Crystal; Symmetry; Case; Method; Remark; Result
the gas-phase ion-pair formation e⁻ + AsF2Br → AsFBr⁺ + F⁻ + e⁻; -; -; CCSD(T)//ωB97X-D3(BJ); not checked against measurements; thermochemical threshold energy at 0 K 10.03 eV
fcc Cu bicrystal with an asymmetric 52.2° Σ75 boundary (3 -4 0)∥(2 -11 10) and interstitial C at the boundary; -; site ranked 50 of 70 by stability with a machine-learned interatomic potential (1 = most stable), 1.04 solute atoms/nm²; RPBE; not checked against measurements; segregation energy from its most stable site in bulk Cu (negative if bound) -0.19 eV
wurtzite AlN; P63mc; Ge on N's site, net spin 1 μB at charge +4 and 2 μB at charge +3; DD-r2SCAN; "one charge is never the lowest (negative U); an unsure charge correction; such values missed their lab check"; emission width at 0 K (electron capture at charge +4) 0.56 eV
hexagonal TaSi2; P6222; vacancy-assisted Ge migration, replacing silicon, paired with a vacancy on the Si sublattice, rich limits from elemental solids or vacancy formation energy falling to zero, secondary compounds ignored; PBEsol on r2SCAN geometries; "the same calculation in r2SCAN missed its lab check; diffusion in real samples may be far faster"; "activation energy of diffusion with equilibrium vacancies (Ta-rich) 2.13 eV; activation energy of diffusion with equilibrium vacancies (Si-rich) 3.01 eV"